Within r²SCAN with HSE06 band edges, VNi3 on SiGe(001) (remark: this method failed its lab check) is found to have an electron barrier height of 0.64 eV and a hole barrier height of 0.39 eV.